Calculations on Y2MgMnO6 (C2/m) with r²SCAN+U yield a shear modulus G of 77.2 GPa, a Young's modulus E of 201 GPa, a Poisson's ratio of 0.30, a crystal density of 5.38 g/cm3, a modulus of hydrostatic compression of 164 GPa and a universal elastic anisotropy index of 1.1.

Calculations on Sc₅Te (Cm) with DFT (r2SCAN) yield an average Te Bader charge of -1.68 e.

Calculations on Na₂MnBr₆ (P2₁/c) with hybrid DFT (HSE06) yield a magnitude of the largest Mn magnetic moment within atomic spheres of 3.58 Bohr magnetons.

With DFT (r2SCAN), we obtain for Hf₂NbFe (P4/mmm) a N_5d(EF) of Hf in states/(eV·Hf atom) of 0.54, a N_4d(EF) of Nb in states/(eV·Nb atom) of 0.91 and a N_3d(EF) of Fe in states/(eV·Fe atom) of 0.48.

Calculations on Sr₂CaPt₉ (R-3m) with DFT (r2SCAN) yield a CIELAB lightness L* of 83, an a* of -2, a CIE b* of 5 and a C* of 6.

With DFT (r2SCAN), we obtain for YFe₆Si₆ (P6/mmm) a ħω_p of 2.10 eV, a vF,rms of 2.55 ×10⁵ m/s, a figure of merit ρ0λ of 30.3 ×10⁻¹⁶ Ω m², a lowest plasma frequency ωp of 1.68 eV, an ωp,max of 2.28 eV and a best-axis ρλ of 26.9 ×10⁻¹⁶ Ω m².

Calculations on Ti₂Rh₅GaB₂ (P4/mbm) with DFT (r2SCAN) yield a Ga quadrupolar coupling constant CQ (absolute value) of 15.3 MHz, a highest zero-field quadrupole resonance frequency of the Ga nuclei of 7.66 MHz, an electric field gradient (EFG) Vzz at boron nuclei of -0.39 ×10²¹ V/m², an electric field gradient asymmetry η at the boron nucleus of 0.54, a B quadrupolar coupling constant CQ (absolute value) of 0.379 MHz and a highest zero-field quadrupole resonance frequency of the B nuclei of 0.199 MHz.

With r²SCAN+rVV10, we obtain for Rb₃Mg₂Cl₇ (I4/mmm) a bulk modulus K of 30 GPa.

With DFT (r2SCAN), we obtain for Ni₉Al₃C (P4/mmm) an optical absorption per unit volume of a small spherical particle in water between 400 and 700 nm of 21 μm²/μm³ and an optical absorption per unit volume of a small spherical particle in water between 700 and 1350 nm of 3.6 μm²/μm³.

Calculations on La₁₀Si₈O₃ (P6/mmm) with DFT (r2SCAN) yield a N_5d(EF) of La in states/(eV·La atom) of 0.72, a N_4f(EF) of La in states/(eV·La atom) of 0.087, a N_3p(EF) of Si in states/(eV·Si atom) of 0.20 and a N_2p(EF) of O in states/(eV·O atom) of 0.026.

Calculations on BaRh2Ga9 (P6/mmm) with DFT (r2SCAN) yield a width of the energy range where the principal components of Re ε differ in sign of 0.00 eV and a mean imaginary part of the interband dielectric function from 800 to 2500 nm of 25.

With r²SCAN+rVV10, we obtain for Ca(H2PO2)2 (C2/c) an average Ca Bader charge of 1.67 e, an average H Bader charge of -0.58 e, an average P Bader charge of 3.44 e and an average O Bader charge of -1.56 e.

With DFT (r2SCAN), we obtain for GdAg₂InO₄ (P-3m1) a me* of 0.41 mₑ.

Calculations on Au8GaSb2 (C2/m) with DFT (r2SCAN) yield a density of states at the Fermi level of 0.36 per eV per atom.

With DFT (r2SCAN), we obtain for LiTl(BF₄)₂ (R-3) a shortest B–F bond length of 1.40 Å, a shortest Li–F bond length of 2.03 Å and a shortest Tl–F bond length of 2.89 Å.

With r²SCAN+rVV10, we obtain for Tl5Br6 (C2/m) a volume of 36.0 Å^3/atom.